DFT results

Compound & Symmetry & Method & Remark & Result & experimental value \\
\hline
Al3P2As & P3m1 & DFT-PBEsol & - & low-frequency dielectric constant 10.9 & - \\
FeI3O9 & P63 & DFT-PBE & not the ground state & cell length a 9.391 Å; unit-cell edge length c 5.329 Å; density ρ 4.737 g cm⁻³; ⟨d_NN⟩ 1.891 Å & FeI3O9 (phase not stated): density 4.8 g/cm³ (293 K) \\